We ran optB88-vdW on Ta3W3C5 (Cm) and found that its formation energy from the elements is -0.33 eV per atom.
We ran PBEsol+D3 on InAlN2 (R3m) (remark: doubtful: it includes the strain energy of another functional's geometry) and found that its formation energy from the elements is -0.82 eV per atom.
We ran LDA on MnP-type nickel monogermanide and found that its formation energy from the elements is -0.31 eV per atom.
Experimentally, CdCO3 (otavite, R-3c) has a formation enthalpy of -750.6 kJ/mol (298 K). When CdCO3 (Pnma) is calculated with r2SCAN, the formation energy from the elements is -1.49 eV per atom.
When Pb3S2Se (P-3m1) is calculated with PBE (remark: doubtful: it includes the strain energy of another functional's geometry), the formation energy from the elements is -0.54 eV per atom.
When a two-dimensional crystal of BaPbSn2F8 (C2/m) (thickness 1 layer) is calculated with rev-vdW-DF2, the formation energy from the elements is -2.74 eV per atom.
When CuSn4AuBi4 (C2) is calculated with r2SCAN (remark: doubtful: it includes the strain energy of another functional's geometry), the formation energy from the elements is 0.10 eV per atom.
When Si5GeC4 (Cm) is calculated with PET-OMAD-S (machine-learned potential), the formation energy from the elements is 0.50 eV per atom.